First-principles data

Formula  Symmetry  Case  Theory  Remark  Result
Ag2 F2 Se1 Sr2 Te1  Cm  -  PBEsol  -  hole effective mass (harmonic mean over directions) 0.463 mₑ; arithmetic mean of the Voigt and Reuss shear moduli 24.81 GPa; Young's modulus (Voigt–Reuss–Hill average) 64.92 GPa; highest Gamma-point phonon wavenumber of the calculated cell 294.0 cm-1; ΔE vs. P4mm order 3.140 meV per atom; VRH Poisson's ratio 0.308
Fe4 Hf3 In1  R-3m  -  rVV10  -  mean density of states in a window of roughly ±0.2 eV centred on E_F 1.135 states/eV per atom
HfZr2TaTe8  C2/m  -  r2SCAN+rVV10  -  crystal density 7.234 g/cc; nearest-neighbor distance averaged over all atoms 2.863 Å; unit cell dimension a 27.96 Å; cell length b 3.906 Å; c-axis length 6.769 Å; β (conventional cell) 104.0 degrees
wurtzite-derived Zn2PN3  -  ε_[100] = -1.2%, uniaxial  PBEsol  -  average electron effective mass 0.33 mₑ
ordered In0.5Al0.5P  P-4m2  ε_[001] = +1%, uniaxial  PBEsol  without LO-TO splitting  highest optical phonon frequency at Γ 410 cm-1
Al4 As3 Cd1 Sb1 Se1  Pm  biaxial ε_∥ = +0.75%, (100) plane  r2SCAN  -  hole effective mass (harmonic mean over directions) 0.306 mₑ; ΔE vs. the undeformed cell 1.179 meV per atom; mean biaxial stress (tension positive) 1.035 GPa
ordered AlP0.4As0.6  I-4m2  -  PET-MAD-S 1.6 (machine-learned potential)  -  softest optical mode frequency at q = 0 (negative if unstable) 79.33 cm-1
Hf1 O4 V1  C2/m  -  r2SCAN  doubtful  hole effective mass (harmonic mean over directions) 4.133 mₑ
N2 Ta1 W1  Imm2  -  PBEsol  -  average volume per atom 10.3 Å³/atom
Au1 Pd1  Pm-3m  -  LDA  -  mean density of states in a window of roughly ±0.2 eV centred on E_F 0.710 states/eV per atom; mean Fermi velocity ⟨v_F⟩ 4.478 10⁵ m/s
Hf4CN2  P1  P1 order with 25% unlike pairs  HISS  -  theoretical bandgap energy 0.00 eV
Ag1 Co1 Cu1 Sn1  Pmmm  -  HSE06  doubtful: it includes the strain energy of another functional's geometry  heat of formation 0.33 eV per atom